| compound | space group | case | theory | result | measured |
|---|---|---|---|---|---|
| MgIn2HfO6 | P-3m1, trigonal | ε_[11-20] = +1.5%, uniaxial | GGA-PBEsol | strain-induced change in total energy 1.025 meV atom⁻¹; σ (uniaxial, tension positive) 1.784 GPa | - |
| PtNiAl2 | P21, monoclinic | (010)-plane biaxial strain: -1.6% | GGA-PBEsol | cell volume per atom 13.1 Å3/atom | - |
| 2H-SiC | P63mc, hexagonal | (0001)-plane biaxial strain: -0.75% | GW (G₀W₀@LDA) | calculated minimum vertical band gap 5.127 eV | unstrained SiC (cubic, F-43m): smallest direct gap 6.0 eV (300 K) |
| Hf3Co4Ni2Si6 | F222, orthorhombic | (001)-plane biaxial strain: +0.5% | revTPSS | density of electronic states g(E) within roughly 0.4 eV on either side of the Fermi level 0.614 states/eV per atom | - |